ordered GaTe$_{0.75}$Se$_{0.25}$ (space group P-6m2) was studied in PBE+D4 (remark: doubtful: it includes the strain energy of another functional's geometry), where its E$_{form}$ equals -0.33 eV per atom.
C54-TiSi$_{2}$ (+1.5% biaxial strain in the (001) plane) was studied in DFT (PBE), where its DOS within ~0.2 eV of E$_{F}$ equals 0.373 states/eV per atom, its strain energy equals 5.707 meV atom⁻¹ and its mean biaxial stress (tension positive) equals 4.295 GPa.
Sc2Ge2Te5 (space group P-3m1) (+4.5% biaxial strain in the (0001) plane, other dimensions held) was studied in rev-vdW-DF2, where its mean nearest-neighbour distance equals 2.971 Å, its smallest first-neighbour distance of tellurium equals 2.885 Å and its first-shell Te bond distance (max.) equals 3.133 Å.
GdYO$_{3}$ (gadolinium yttrium oxide) (space group P3m1) was studied in DFT (PBEsol), where its crystal density equals 7.202 g/cm³, its mean nearest-neighbour distance equals 2.278 Å, its a equals 3.671 Å, its c equals 5.810 Å and its Y-site bond length averaged over the 4 nearest neighbours equals 2.216 Å.